Calculated properties

[binary-encounter-Bethe (BEB) theory on Hartree-Fock orbitals with an ωB97M-V threshold] gaseous Rh(Me-amd)2, name: bis(N,N'-dimethylacetamidinato)rhodium (remark: not checked against measurements): electron-impact TICS at 8 eV = 0.167 Å², electron-impact TICS at 10 eV = 1.07 Å², electron-impact TICS at 12 eV = 2.40 Å²
[r2SCAN+rVV10] amorphous TeO2, reaction Te-O + HF → Te-F + H-O of one molecule with one Te-O bond, at one 1.84 Å bond picked for a low transition state and for a low product, with the attacked Te bonded to 3 O, and the leaving O to 1 Te (remark: this method missed its lab check on reaction energies; a learned potential made the glass; the molecule splits at another bond first; the attacked bond doesn't fully break): ΔGr (T = 25 °C, pi = 1 bar for every gas) = -0.69 eV, ΔGr (T = 400 °C, pi = 1 bar for every gas) = -0.14 eV, ΔGr (T = 900 °C, pi = 1 bar for every gas) = 0.56 eV
[binary-encounter-Bethe (BEB) theory on G0W0 levels//ωB97X-D3(BJ)] gaseous In(dmp), name: (3-dimethylaminopropyl)indium (remark: not checked against measurements): electron energy at which the ionization cross section peaks = 70 eV
[LAK on r2SCAN geometries] amorphous mixed oxide of indium, gallium and zinc in the atomic proportions 1:4:1, O atom (bonded to 2 Ga and 1 Zn; 3.18 Å from the defect) at an O vacancy holding two H (charge +2; as one H on metal and a hydroxyl; the missing O was bonded to 3 Ga; nearest metals Ga at 1.5 Å, Zn at 2.9 Å, Ga at 3.0 Å, Ga at 3.0 Å and Ga at 3.0 Å) (remark: such values missed their lab check; a learned potential made the glass; includes a lasting rearrangement of the glass): NQCC C_Q for ¹⁷O = 4.78 MHz
[RPBE] Sn diffusion along the coincidence interface of Cu(111) with O-terminated α-quartz SiO₂(0001), 4:1 surface unit cells, twist angle 0°, in-plane strain in SiO₂ of 2.8% and 2.8% (remark: the same calculation in r2SCAN missed its lab check; an idealized interface): energy difference between substitutional Sn and the most stable state of Sn there = 0.06 eV, excess energy of the Sn_Cu–V_Cu defect complex over the most favorable Sn state there = 0.00 eV, energy difference between the Sn interstitial or interstitialcy and the most stable state of Sn there = 0.26 eV
[r2SCAN-D4/SMD//B3LYP-D4] H₃PO₄-assisted hydrolysis of the Si–N bond of SiF₂-NH in the SiF₂NH(SiH₂NH) ring (a silicon nitride cluster model) in aqueous solution, 3 added explicit waters, c(etchant) = 1 mol/L, along the associative path (remark: this method missed its lab check): G(INT3, adduct) − G(separated reactants) at 25 °C = -43.7 kJ/mol, G(INT4, adduct) − G(separated reactants) at 25 °C = -40.0 kJ/mol, ΔG of the fifth intermediate (adduct) vs. separated reactants at 25 °C = -32.2 kJ/mol, relative free energy ΔG of the Si–O bond-breaking transition state TS5 at 25 °C (separated reactants taken as zero) = -23.7 kJ/mol, free energy of the sixth intermediate, an adduct, with respect to the isolated reactants at 25 °C = -66.3 kJ/mol, Gibbs free energy of TS6 (Si-N bond cleavage) relative to the separated reactants at 25 °C = -64.3 kJ/mol
[G0W0@ωB97X-D3(BJ)//ωB97X-D3(BJ)] gaseous ZrCl3(OSiH3), name: trichloro(siloxo)zirconium (remark: not checked against measurements): IE of occupied level 1, numbered from the top with degenerate levels merged = 11.8 eV, IE of occupied level 2, numbered from the top with degenerate levels merged = 11.9 eV, IE of occupied level 3, numbered from the top with degenerate levels merged = 12.4 eV, IE of occupied level 4, numbered from the top with degenerate levels merged = 12.8 eV, IE of occupied level 5, numbered from the top with degenerate levels merged = 13.3 eV, IE of occupied level 6, numbered from the top with degenerate levels merged = 14.5 eV
[ωB97X-D3(BJ)] the gas-phase abstraction Cu(iPr-amd) + CH3 → Cu(CH3CH(CH3)NC(CH3)NC(CH3)CH3) + CH4, iPr-amd: N,N'-diisopropylacetamidinate: change in entropy from reactants to products at 298 K and 1 bar = -6.7 J/(mol K)